{"compound": "hafnium(IV) oxide(1 0 0) slab", "space_group": "P42/nmc", "system": "8.9 Å thick film", "method": "DFT (PBE)", "ionization potential (IP) [eV]": 5.0}
{"compound": "ordered InSe0.5S0.5", "space_group": "R3m", "system": "isolated sheet, 1-layer slab", "method": "PBE+D3", "remark": "doubtful", "ionization potential (IP) [eV]": 6.4}
{"compound": "CdHg2S3(11-20) slab", "space_group": "P3m1", "system": "8.5 Å thick film", "method": "DFT-LDA", "ionization potential (IP) [eV]": 6.0}
{"compound": "MgSn2GeO4", "space_group": "Pm", "system": "isolated sheet, 1-layer slab", "method": "rVV10", "remark": "doubtful", "ionization potential (IP) [eV]": 4.8}
{"compound": "wurtzite aluminum monophosphide(10-10) slab", "space_group": "P63mc", "system": "13.4 Å thick film", "method": "PBE+D3", "ionization potential (IP) [eV]": 5.7}
{"compound": "InGaNAs", "space_group": "P3m1", "system": "(11-20) surface, 5.3 Å film", "method": "DFT-LDA", "ionization potential (IP) [eV]": 4.9}
{"compound": "magnesium germanium nitride(11-20) slab", "space_group": "R3m", "system": "8.0 Å thick film", "method": "DFT (PBE)", "ionization potential (IP) [eV]": 5.0}
{"compound": "Si2CN4", "space_group": "Aea2", "system": "(100) surface, 11.1 Å film", "method": "HSE06@PBE", "ionization potential (IP) [eV]": 7.5}
{"compound": "baddeleyite (zirconium(IV) oxide)", "system": "(0 0 1) facet, 5.2 Å thick film", "method": "DFT-LDA", "ionization potential (IP) [eV]": 7.5}
{"compound": "ordered Sn0.5Ge0.5Se", "space_group": "Pmc21", "system": "isolated sheet, 1-layer slab", "method": "HSE06@PBE", "remark": "doubtful", "ionization potential (IP) [eV]": 5.0}
{"compound": "SnHgSe2", "space_group": "Cm", "system": "sheet, 3 layers", "method": "PBE+D3", "ionization potential (IP) [eV]": 5.4}
{"compound": "InAl2AsSb2(0 1 0) slab", "space_group": "Cm", "system": "8.7 Å thick film", "method": "revTPSS", "ionization potential (IP) [eV]": 4.9}
{"compound": "brucite H2MgO2", "space_group": "P-3m1", "system": "isolated sheet, 2-layer-thick film", "method": "rVV10", "ionization potential (IP) [eV]": 4.6}
{"compound": "scheelite zirconium orthogermanate(0 0 1) slab", "system": "10.5 Å thick film", "method": "HSE06@PBE", "ionization potential (IP) [eV]": 8.8}
{"compound": "Rb2CaH4(0 0 1) slab", "space_group": "I4/mmm", "system": "14.6 Å thick film", "method": "DFT (PBEsol)", "ionization potential (IP) [eV]": 4.0}
{"compound": "ordered Cd0.5Zn0.5Se0.25Te0.75(11-20) slab", "space_group": "R3m", "system": "4.4 Å thick film", "method": "DFT (PBE)", "ionization potential (IP) [eV]": 5.5}